Simulation summary

* La4Au3Ag (#6), Cd substituting for Ag, 1 in 4: MACE-MPA-0 (machine-learned potential) substitution energy 0.15 eV
* molybdenite (MoS2) (#194), Na substituting for Mo, 1 in 18: r2SCAN+rVV10 substitution energy 5.65 eV
* SrPdIn (Pnma), Pt substituting for Pd, 1 in 8: PET-OMat-S (machine-learned potential) substitution energy -0.37 eV
* BaMgAg2In (#119), Cs substituting for Ba, 1 in 5: GGA-PBEsol substitution energy 1.69 eV
* Ba2In2O5 (#12), Mg substituting for In, 1 in 8: GGA-PBEsol substitution energy -0.44 eV
* zinc blende MgTe, Si substituting for Te, 1 in 16: optPBE-vdW (remark: doubtful: it includes the strain energy of another functional's geometry) substitution energy 4.33 eV
* CuAu-ordered CuInS2 (#115), Fe substituting for In, 1 in 8: PET-OMat-S+D3(BJ) (machine-learned potential) substitution energy 0.65 eV
* Sc5Ga3N8 (P2/m), In substituting for Ga (site 2 of 2), 1 in 6: HSE substitution energy 0.95 eV